Simulation summary

r2SCAN predicts that a (10-10)-oriented FeB2 surface (P63/mmc) (film thickness 7.2 Å) has a total magnetic moment per atom of 0.25 μ_B/atom.

HSE06 gives Sc4V3FeO12 (P-1) a total magnetic moment per atom of 0.55 μ_B/atom.

r2SCAN gives GdBiS3 (Cm) a total magnetic moment per atom of 1.40 μ_B/atom.

vdW-DF-C09 gives a (001)-oriented CuZn2P2O8 surface (P-1) (film thickness 12.3 Å) a total magnetic moment per atom of 0.08 μ_B/atom.

mBEEF predicts that Fe5Si (P4/mmm) has a total magnetic moment per atom of 2.02 μ_B/atom.

r2SCAN gives Ir4Co6NiPtAl4 (Fmmm) a total magnetic moment per atom of 0.82 μ_B/atom.

HSE06+D3 predicts that NiPSe3 (R-3) (remark: not the ground state) has a total magnetic moment per atom of 0.40 μ_B/atom.

HSE06 predicts that the (100) surface of Fe2Pd6Cu (Fmmm) (3.9 Å film) has a total magnetic moment per atom of 1.00 μ_B/atom.

SOGGA gives a (110) surface slab of BaVS3 (~11 Å thick) a total magnetic moment per atom of 0.09 μ_B/atom.

HSEsol predicts that the (110) surface of MnRhTe (F-43m) (6.4 Å film) has a total magnetic moment per atom of 1.35 μ_B/atom.

r2SCAN gives a (110)-oriented Ba2CaRuO6 surface (Fm-3m) (film thickness 8.8 Å) (remark: not the ground state) a total magnetic moment per atom of 0.20 μ_B/atom.

HSE06 gives VGaF6 (P-1) a total magnetic moment per atom of 0.25 μ_B/atom.

WC gives a (001) surface slab of GdP (~8 Å thick) a total magnetic moment per atom of 3.50 μ_B/atom.

r2SCAN gives a (0001)-oriented MnFe3 surface (P63/mmc) (film thickness 3.9 Å) a total magnetic moment per atom of 3.22 μ_B/atom.

LDA gives a (010)-oriented orthorhombic FeB4 surface (film thickness 5.3 Å) a total magnetic moment per atom of 0.10 μ_B/atom.

HSE06 predicts that the (11-20) surface of TaCrAlC (P-6m2) (6.0 Å film) has a total magnetic moment per atom of 0.63 μ_B/atom.

HSE06 predicts that the (11-20) surface of Mn2SnF6 (P-31m) (11.1 Å film) has a total magnetic moment per atom of 1.11 μ_B/atom.

SOGGA gives a (110)-oriented Ti2CoZn surface (P4/mmm) (film thickness 8.5 Å) a total magnetic moment per atom of 0.16 μ_B/atom.

rev-vdW-DF2+U predicts that MnPt2Se6 (C2/m) has a total magnetic moment per atom of 0.34 μ_B/atom.

HSE06 gives Fe3Co5 (I4/mmm) a total magnetic moment per atom of 2.29 μ_B/atom.

HSE06 gives a (100)-oriented CoTi2S4 surface (C2/m) (film thickness 11.0 Å) a total magnetic moment per atom of 0.41 μ_B/atom.

r2SCAN+rVV10 gives a (100)-oriented Rb2AgVSe4 surface (Fddd) (film thickness 5.9 Å) a total magnetic moment per atom of 0.12 μ_B/atom.

PBEsol gives a (100)-oriented Sr3Cr2O8 surface (C2) (film thickness 4.3 Å) a total magnetic moment per atom of 0.15 μ_B/atom.

BEEF-vdW predicts that FeMoCo16 (C2/m) (remark: doubtful) has a total magnetic moment per atom of 1.38 μ_B/atom.